Calculated properties

Q: What does rev-vdW-DF2//r2SCAN+rVV10 give for the reaction [C4H7O]* + MoCl5 → Cl* + [C4H7O]MoCl4* at a full inhibitor layer of butanal (bound by butanal → C4H7O* + ½ H2; 6.1 per nm²), less one molecule per cell, on bare Co(0001) (1.47 nm² cell) (remark: not checked against measurements; the reference layer relaxed to a lower form; the top may be a constrained point on the way into the layer)?
A: The transition-state energy relative to the separated reactants is 0.01 eV.

Task: estimate the ωB97M-V//r2SCAN+rVV10 result for the reaction O-H* + Ta(NtBu)(NMe2)3 → O-Ta(NHtBu)(NMe2)3* (Ta(NtBu)(NMe2)3 = (tert-butylimido)tris(dimethylamido)tantalum) at a full inhibitor layer of (dimethylamino)trimethylsilane (bound by SiMe3(NMe2) + H* → SiC3H9* + C2H7N; 2.8 per nm²) on non-crystalline SiO₂ with 4.1 surface OH groups per square nanometer (lateral cell area: 1.45 nm²) (remark: not checked against measurements; one patch of a glass that a learned potential made; the slab has a lower form).
Answer: transition-state energy relative to the separated reactants 1.38 eV, activation barrier from the adsorbed state 2.17 eV and adsorbed-product state energy with respect to the isolated reactants 0.70 eV